Ta4V4GaGe3 (P2/m, No. 10) by r²SCAN+SOC → N(E) within ~0.4 eV of EF 0.650 states/eV per atom, ΔH_mix relative to TaVGa (Imma) and TaVGe (Imma) -10.1 meV atom⁻¹
SrMg2Sn2 (P4/nmm, No. 129), (1 0 0) surface plane, 9.5 Å film by DFT (LDA) (remark: doubtful: it includes the strain energy of another functional's geometry) → surface energy γ 0.69 J/m²
In3Au4Sb3Bi2 (Cm, No. 8), point defect Pb_Bi (next to 4 Au and 6 Sb), 1 in 6 by DFT-PBEsol → N(E) within ~0.4 eV of EF 0.384 states/eV per atom
HfZrCTe (P63mc, No. 186), neutral point defect Te_Hf, 32-atom cell by optB88-vdW → N(E) within ~0.4 eV of EF 0.290 states/eV per atom
Ba2AuCu3As4 (P-4m2, No. 115) by r²SCAN-L → N(E) within ~0.4 eV of EF 0.389 states/eV per atom
Au2AgCuIn2 (P-4m2, No. 115), neutral point defect Cu_i, 24-atom cell, from the pure elements by DFT-r2SCAN (remark: doubtful) → formation energy -0.13 eV
Fe5Co3B8 (Pm, No. 6), neutral point defect V_Co (site 2 of 3), 32-atom cell by vdW-DF-C09 → N(E) within ~0.4 eV of EF 0.678 states/eV per atom, spin polarization P close to the Fermi level -43.01 %, total magnetic moment per cell 10.82 μ_B, max. atomic spin moment ms 1.494 μ_B
TiPt2S5Se (P3m1) by r²SCAN+D3(BJ)-ATM → theoretical energy separation between the highest filled and lowest empty states 0.172 eV